Calculated properties

With DFT (LDA), we obtain for AuIn3As2S2 (P-4m2) a ΔEf of -0.26 eV atom⁻¹. Calculations on SrAs2Se3S (P1) (P1 order with 36% unlike pairs) with DFT-HSE06 yield a theoretical band-gap energy of 1.82 eV. With DFT-HSE06, we obtain for K7Ag5Sb4O16 (P2) a theoretical band-gap energy of 2.33 eV. With TASK, we obtain for hafnium titanium carbide (HfTi2C) (Cmmm) an optical reflectivity at a wavelength of 589 nm of 53.57 %, an index of refraction n for 589 nm light of 2.728, an Im(ñ) at 589 nm of 3.099, an index of refraction n for 193 nm light of 1.722 and an Im(ñ) at 193 nm of 2.081. Calculations on tin germanide (SnGe5) (P21/m) (+1% (001) biaxial strain) with v2-sregTM yield a theoretical band-gap energy of 0.00 eV. With OFR2, we obtain for chromium palladium telluride (Cr2PdTe6) (P-31m) (P = 8 GPa) a net magnetic moment μ of 0.55 μ_B/atom. With DFT-r2SCAN, we obtain for ordered Cd0.5Zn0.5O (P3m1) (uniaxial strain ε = -1% along [1-100]) a theoretical Eg (direct) of 0.237 eV. Calculations on 1T-vanadium(IV) sulfide (P = 3 GPa) with HSE06+D3(BJ) yield a theoretical band-gap energy of 0.00 eV. With DFT-PBEsol, we obtain for nickel magnesium silicide (Ni12MgSi3) (P4/mmm) a density of states within about 0.4 eV of the Fermi energy of 0.860 states/eV per atom, a degree of spin polarisation around EF of -11.23 %, a G_VRH of 97.15 GPa, a polycrystalline Young's modulus (Hill) of 252.8 GPa, an elastic constant C11 of 291.3 GPa and an elastic constant C12 of 170.3 GPa. Calculations on the Ce-Sn compound CeSn (Pm-3m) with MACE-MPA-0 (machine-learned potential) (remark: without LO-TO splitting) yield a highest phonon wavenumber at q = 0 (without LO–TO splitting) of 108 cm^-1. With rigid-ion Morse (force field), we obtain for SrAl2O4 (P21) (-1.5% biaxial strain in the (010) plane, other dimensions held) an energy difference ΔE with respect to the unstrained lattice of 3.275 meV/atom and a mean in-plane stress (negative in compression) of -2.724 GPa. With MACE-MPA-0 (machine-learned potential), we obtain for LuRu2BP (Cmcm) a compression modulus of 184 GPa. Calculations on strontium hafnium zirconium oxide (Sr2Hf2ZrO8) (C2/m) with MACE-MPA-0 (machine-learned potential) yield a frequency of the lowest Γ-point optical mode (negative values denote imaginary frequencies) of 79.96 cm^-1. With DFT-PBEsol, we obtain for the Cr-Pt-In compound CrPt6In (P4/mmm) a volume of 15.1 Å3/atom. With DFT-r2SCAN, we obtain for cobalt bismuth oxide (CoBiO) (R-3m) a ΔEf of -0.50 eV atom⁻¹. With PBEsol0, we obtain for K2Mn2STeSe (Cm) a largest single-site spin moment (m_max) of 4.459 μB. Calculations on GeSi5 (C222) (+3% biaxial strain in the (001) plane, other dimensions held) with GFN1-xTB (tight binding) (remark: doubtful) yield an effective mass of electrons of 0.35 m₀. Calculations on ordered Mg0.5Hg0.5Se0.5Te0.5 (Pmm2) with PET-OMat-S (machine-learned potential) (remark: without LO-TO splitting) yield a highest phonon wavenumber at q = 0 (without LO–TO splitting) of 258 cm^-1. Calculations on the Fe-Pt-Co-Ni compound Fe2PtCoNi4 (P4/mmm) with DFT-r2SCAN yield a density of states within about 0.2 eV of the Fermi energy of 0.546 states/eV per atom, a degree of spin polarisation around EF of -48.85 %, a largest single-site spin moment (m_max) of 3.281 μB and a μ_orb of the most magnetic element of 0.061 μB. Calculations on Mn5In2Al (I4/mmm) with DFT (LDA) yield a net magnetic moment μ of 1.14 μ_B/atom. Calculations on Ti2Rh (I4/mmm) (-1.5% uniaxial strain along [001]) with revTPSS yield a theoretical band-gap energy of 0.00 eV. Measurements on unstrained Ti2Rh (phase not stated) find a band gap of 0 eV (a metal, no gap). Calculations on WOBr2I2 (P-1) (P-1 configuration, 71% heteroatomic pairs) with MACE-MPA-0 (machine-learned potential) (remark: doubtful: it includes the strain energy of another functional's geometry) yield a configurational energy (C2/m ordering taken as zero) of -9.806 meV/atom. With MACE-MPA-0 (machine-learned potential), we obtain for VCuCd2 (P4/mmm) a ΔEf of 0.30 eV atom⁻¹. Calculations on Hg3Zn2Te5 (R3m) with PET-MAD-S 1.6 (machine-learned potential) yield an elastic constant C44 of 13.80 GPa, a Poisson's ratio νH in the Hill approximation of 0.332, an isotropic aggregate VP of 3.001 km s⁻¹, a transverse elastic wave velocity in the polycrystal of 1.504 km s⁻¹ and an elastic-constant Debye temperature TD of 157.1 K. Calculations on ordered La2PtPdAs1.5P0.5 (C2) (+2% (001) biaxial strain, out-of-plane dimension fixed) with DFT-r2SCAN yield a theoretical band-gap energy of 0.00 eV. Calculations on ZrNbSe3Te (Pm) with optB88-vdW yield a density of states within about 0.4 eV of the Fermi energy of 0.526 states/eV per atom. With DFT-HSE06, we obtain for Mg4Mn3S6Se (R3m) (fixed Mg4Hg3S6Se cell) a net magnetic moment μ of 1.07 μ_B/atom. With r²SCAN-L, we obtain for Mg3Al3Si2TaO14 (P321) a theoretical band-gap energy of 4.45 eV. Calculations on AuCl3 (P21/c) (at 0.5 GPa) with rev-vdW-DF2 yield a theoretical band-gap energy of 0.98 eV. Calculations on erbium palladium arsenide (ErPdAs2) (P4/nmm) (fixed UPdAs2 cell) with DFT-HSE06 yield a theoretical band-gap energy of 0.00 eV. With PET-OMat-S (machine-learned potential), we obtain for CoNi4Fe3 (Cmm2) a volume of 11.1 Å3/atom. With rVV10, we obtain for C12H12Br4CuN2 (P-1) (-0.8% (100) biaxial strain) (remark: doubtful: a missing or small moment may come from starting with too little spin, or none) a density of states within about 0.4 eV of the Fermi energy of 0.086 states/eV per atom.